{"compound": "NdNiAl2", "space_group": "Cmcm", "method": "r²SCAN", "remark": "4f moments left out", "magnetization M [μ_B/atom]": 0.00}
{"compound": "ZrTi7Sn16O32", "space_group": "I222", "method": "r2SCANh", "magnetization M [μ_B/atom]": 0.00}
{"compound": "SmPt3S4", "space_group": "Pm-3n", "method": "r²SCAN", "remark": "4f moments left out", "magnetization M [μ_B/atom]": 0.00}
{"compound": "CdIn3AsTe4", "space_group": "P1", "method": "r2SCAN+rVV10", "magnetization M [μ_B/atom]": 0.00}
{"compound": "pyrochlore Lu2V2O7", "space_group": "Fd-3m", "expt.": "saturation moment per atom = 0.169 μB (pyrochlore, 4.2 K)", "method": "r2SCANh", "magnetization M [μ_B/atom]": 0.18}
{"compound": "RbK2ScV2O8", "space_group": "P-3m1", "method": "r2SCAN+rVV10", "magnetization M [μ_B/atom]": 0.00}
{"compound": "BaTi2O5 (barium dititanate)", "space_group": "C2", "method": "HSE", "magnetization M [μ_B/atom]": 0.00}
{"compound": "LaCo2Ga5", "space_group": "Immm", "method": "r²SCAN", "remark": "the magnetic order is undecided", "magnetization M [μ_B/atom]": 0.00}
{"compound": "GdFe2Ge2", "space_group": "I4/mmm", "method": "r²SCAN", "remark": "the magnetic order is undecided", "magnetization M [μ_B/atom]": 2.47}
{"compound": "LaCu", "space_group": "Pnma", "method": "r²SCAN", "magnetization M [μ_B/atom]": 0.00}
{"compound": "Mg3Rh3Ga", "space_group": "I4mm", "method": "r²SCAN", "magnetization M [μ_B/atom]": 0.00}
{"compound": "Bi7GaSi8O28", "space_group": "C2", "method": "r2SCANh", "magnetization M [μ_B/atom]": 0.00}
{"compound": "Dy5InAl2", "space_group": "I4/mcm", "method": "r²SCAN", "remark": "4f moments left out; the magnetic order is undecided", "magnetization M [μ_B/atom]": 0.13}
{"compound": "YBiO3", "space_group": "Cc", "method": "r²SCAN", "magnetization M [μ_B/atom]": 0.00}
{"compound": "Tl5Ag4Te4", "space_group": "C2/m", "method": "r2SCAN+rVV10", "magnetization M [μ_B/atom]": 0.00}
{"compound": "SrMn2F6", "space_group": "P-31m", "method": "r2SCAN+U", "remark": "the magnetic order is undecided", "magnetization M [μ_B/atom]": 1.11}